Simulation summary

1. hydroxylated α-cristobalite SiO₂(101) (single silanols, 4.9 OH/nm²), C atom (in C5H13O2Si; bonded to 3 H and C) of the adsorbed product of the step O-H* + Si(nPr)(OMe)3 → O-Si(nPr)(OMe)2* + MeOH, adsorbed at an areal density of 0.61/nm²: r2SCAN on r2SCAN+rVV10 geometries (remark: the product may have lower forms) ground-state q_Bader(C) 0.03 e, C Bader charge (core-hole state, incl. hole charge) -1.08 e, Bader electrons gained by the adsorbate upon core-hole creation (overestimates the charge transfer) 0.06
2. silicon carbodiimide nitride (Aea2), boron on the nitrogen site, Wyckoff position 8b, coordinated by 1 C at an average distance of 1.21 Å, chemical potentials referenced to the elemental phases (Δμ_i = 0): DFT-HSE06 (remark: not checked against measurements) energy of defect formation with the Fermi level at the gap centre 3.81 eV, lowest-formation-energy charge state at midgap 1 e, E_form at the VBM (q = +2) -0.47 eV, E_form at the VBM (q = +1) 0.90 eV, E_form at the VBM (q = 0) 3.96 eV, E_form at the VBM (q = -1) 7.67 eV
3. asymmetric 46.8° grain boundary (1 -12 8)/(14 -3 2) (Σ19) in fcc Rh: RPBE (remark: not checked against measurements) γ_GB 1.24 J m⁻²
4. interfacial O in the Mo(110)/Si₃N₄(0001) coincidence interface (beta polymorph of Si₃N₄), areal solute density 1/1.05 nm⁻², commensurate 15:2 surface cells, θ = 19.5°, ε(Si₃N₄) = 3.6%, 1.5%: DFT-PBEsol (remark: not checked against measurements; an idealized interface, with no sites tried inside the Si3N4) solute trapping energy at the most stable trap site relative to an interstitial site in bulk Mo, negative if trapped -2.64 eV
5. acac adsorbed on Al/Ir-terminated IrAl(110), acac: acetylacetonate: optB88-vdW//rev-vdW-DF2 (remark: the same calculation in rev-vdW-DF2 missed its lab check) ΔE_form with CH₄, H₂O and H₂ gases as the energy reference 3.75 eV
6. bare Ru(0001), Ru atom (in C9H9O3Ru; bonded to 7 C) of the adsorbed product of the step Ru(dmbd)(CO)3 → C9H9O3Ru* + H* (Ru(dmbd)(CO)3 dissociates at a C-H bond of one of the diene's methyls; dmbd = 2,3-dimethylbutadiene), coverage 0.99 per nm²: PBEsol ΔSCF on r2SCAN+rVV10 geometries (remark: not checked against measurements; the product may have lower forms; a charge-transfer final state, so the main line may lie higher; less sure for a transition metal in a compound) core-level Ru 3d5/2 binding-energy shift (relative to Ru bonded to 7 C in gaseous Ru(dmbd)(CO)3, after adding the adsorbate-free surface's work function) -1.00 eV
7. hydroxyl-terminated monoclinic HfO₂(1̄11) with 2.3 terminal and 2.3 bridged OH per nm², band of the C-O stretch of CO bonded to Mo (the lower in wavenumber of 2 such; 2 modes per cell) at the reacting site after the step Mo(CO)6 → Mo(CO)5* + CO, cell area 1.3 nm²: rev-vdW-DF2 (remark: not checked against measurements; the product may have lower forms) IR intensity per cell with the field normal to the surface 260 km/mol
8. amorphous InGaZnO4 of low density (5.53 g/cm³), O atom (bonded to 2 In, 1 Ga and 1 Zn at 1.86 to 2.40 Å), defect-free, quenched sample 4: r2SCAN with semicore states (remark: such values missed their lab check; a learned potential made the glass; the sign means little, as η is near 1) nuclear quadrupole coupling constant C_Q of ¹⁷O -1.78 MHz
9. diamond cubic Si (Fd-3m), interstitial N, net spin 1 μB at charge 0 and 0 μB at charge -1, in a metastable form at charge -1: DFT-r2SCAN (remark: one charge would lose its carrier to a band; such values missed their lab check) Franck–Condon relaxation energy in charge state 0 after a vertical transition from charge state -1 0.16 eV, Huang–Rhys factor on the q = 0 potential energy surface, starting from the q = -1 structure 8.6, effective phonon energy at charge 0, 0/-1 configuration coordinate 19 meV, Franck–Condon relaxation energy in charge state -1 after a vertical transition from charge state 0 0.10 eV, Huang–Rhys factor on the q = -1 potential energy surface, starting from the q = 0 structure 6.6, effective phonon energy at charge -1, 0/-1 configuration coordinate 15 meV
10. antipolar o-ZrO₂ (Pbca) with 6.25% Sc cation substitution compensated by 1.56% vacancies on the O sublattice, epitaxial constraint: polar phase (001), biaxial strain -2%, orientation of lowest energy for this phase, 1 SQS, Zr₃₀Sc₂O₆₃: DFT-r2SCAN (remark: not checked against measurements) pseudocubic lattice parameter, shortest axis 4.969 angstrom, middle pseudocubic lattice parameter 5.171 angstrom, longest edge of the pseudocubic cell 5.273 angstrom
11. Mg-doped monoclinic Hf₀.₅Zr₀.₅O₂ (P21/c) with Mg on 3.12% of cation sites and charge-compensating vacancies on 1.56% of O sites, epitaxial constraint: polar phase (111), biaxial strain +2%, orientation of lowest energy for this phase, 1 SQS, Zr₁₆Hf₁₅MgO₆₃: DFT-PBEsol (remark: not checked against measurements) calculated band gap (counting any defect levels) 3.74 eV
12. gallium(III) arsenide, bromine on the arsenic site, q = +2, n_def = 1 × 10²⁰ cm⁻³, no scattering by free carriers: PBEsol (partly with r2SCAN force constants) + T-matrix and Boltzmann transport (remark: the same calculation in r2SCAN missed its lab check on dopants that give free carriers; the defect's scattering is probably a little low) avg. phonon-defect scattering rate (ΔIFC only, f = 0.5 THz) 0.065 ns⁻¹, avg. phonon-defect scattering rate (ΔIFC only, f = 1 THz) 1.4 ns⁻¹, avg. phonon-defect scattering rate (ΔIFC only, f = 1.5 THz) 14 ns⁻¹, avg. phonon-defect scattering rate (ΔIFC only, f = 2 THz) 36 ns⁻¹, avg. phonon-defect scattering rate (ΔIFC only, f = 3 THz) 57 ns⁻¹, avg. phonon-defect scattering rate (ΔIFC only, f = 4 THz) 100 ns⁻¹
13. molybdenum (Im3̄m), unsupported (111) film with a thickness of 0.73 nm, made, 8 monolayers, 300 K, transport along [101̄]: PBEsol + non-self-consistent spin-orbit coupling on rescaled r2SCAN geometries (remark: not checked against measurements) Sharvin conductance per unit width 6.96 G₀/nm, G_ballistic/A 0.746 ×10¹⁵ S/m², Sharvin conductance per unit area relative to the bulk value 0.610, electrical conductivity normalized to the bulk value for the same constant relaxation time 0.232
14. β-trisilicon tetranitride, gold on the silicon site, charge +1, spin 1, about C1 symmetry, nucleus: Si with 4 N at 1.70 to 1.77 Å, 1.77 Å from the atom with the most spin: r2SCAN on HSE06 geometries (remark: the isotropic part lacks core polarization) Si-29 contact hyperfine constant 8.06 MHz, ²⁹Si anisotropic hyperfine parameter b (with A∥ = a + 2b) -0.28 MHz
15. H interstitial in an amorphous In-Ga mixed oxide (In:Ga = 2:1 by moles of metal), averaged over sites: DFT-r2SCAN (remark: a learned potential made the glass; not checked against measurements) minimum single-hop proton migration barrier to another O, q = +1 0.70 eV
16. gas-phase reaction HfEt4 + H2S → HfEt3(SH) + C2H6: PBE0-D3(BJ) (remark: not checked against measurements) ΔrH(298 K) -152.5 kJ mol⁻¹, ΔrS(298 K, 1 bar) -2 J/(mol K)